First-principles data

r2SCAN+rVV10 gives RbNaS (rubidium sodium sulfide) (P4/nmm, tetragonal) a calculated least direct gap of 3.05 eV.
r2SCAN meta-GGA gives NdMgSi2 (neodymium magnesium silicide) (I41/amd, tetragonal) (remark: without LO-TO splitting) a highest zone-center phonon frequency of 472 cm⁻¹.
HSE06 hybrid DFT predicts that P4 Ru1 Si4 (P1, triclinic) has an electronic permittivity of 12.5, a refractive index of 3.53, a birefringence of 0.090, a reflectance below the gap of 0.312 and an electronic polarisability of 28.7 Å³ per formula unit.
r2SCAN meta-GGA gives the Zn 2p core level of CsCl-type AgZn (reference: zinc, in space group 194) a binding energy from the Fermi level of 1021.84 eV, a binding energy shift of 0.04 eV, an initial state part of the shift of -0.16 eV and a screening part of the shift of 0.20 eV.
HSE06 hybrid DFT predicts that quartz-type BAsO4 (P3121, trigonal) has an electronic permittivity of 2.97, a refractive index of 1.72, a birefringence of 0.035, a reflectance below the gap of 0.070 and an electronic polarisability of 5.87 Å³ per formula unit. Experiment gives BAsO4 (tetragonal, I-4) a refractive index of 1.68 (at 589 nm).
r2SCAN meta-GGA gives KCrSnS4 (potassium chromium tin sulfide) (Pm, monoclinic) (at 300 K) a lattice thermal conductivity (a) of 4.0 W/(m K), a lattice thermal conductivity (b) of 5.2 W/(m K) and a lattice thermal conductivity (c) of 1.2 W/(m K).
HSE06 + spin-orbit coupling gives valence-band holes in Ag1 Al1 Ge1 O4 (I-4, tetragonal) a Seebeck coefficient at 900 K (doping 1e+18 per cm³) of 843 μV/K, a Seebeck coefficient at 900 K (doping 1e+19 per cm³) of 645 μV/K, a Seebeck coefficient at 900 K (doping 1e+20 per cm³) of 446 μV/K and a Seebeck coefficient at 900 K (doping 1e+21 per cm³) of 245 μV/K.
r2SCAN meta-GGA gives Ba2 Cu1 La4 O10 Pt1 (Cmmm, orthorhombic) a rms displacement along one axis at 0 K (Ba) of 0.040 Å, a rms displacement along one axis at 0 K (La) of 0.032 Å, a rms displacement along one axis at 0 K (Cu) of 0.038 Å, a rms displacement along one axis at 0 K (Pt) of 0.028 Å and a rms displacement along one axis at 0 K (O) of 0.063 Å.